thermal ALD of NiAl on Al/Ni-terminated NiAl(110) from Ni(dmap)2, then AlCl3, then H2, doses: 10 Pa for 2 s then 100 Pa for 10 s then 100 Pa for 10 s, with 5 s purges, dmap: 1-dimethylamino-2-propoxide by a mean-field microkinetic model on r2SCAN+rVV10//rev-vdW-DF2 (worse than guessing on published processes) (remark: this model missed its lab check; growth from the precursor alone may be false; the model has no sink for the precursor's carbon, so any that stays limits growth; saturation is unsure, as dense layers rebuild the surface; self-limited growth, with solid Al2O3 favoured; not yet steady) -> net growth per cycle (GPC) of Al at 300 °C 0.96 atoms/nm², net growth per cycle (GPC) of Ni at 300 °C 1.3 atoms/nm²